Simulation summary

With r2SCAN+rVV10, we obtain for Ru(0001) on HfN(001) (rock salt structure) a work of separation (WoS) of 3.87 J/m2, a min(W_sep, 2γ_metal) of 3.87 J/m2, a contact angle (CA) of 78.8 degrees and a film–substrate separation of 2.33 Å.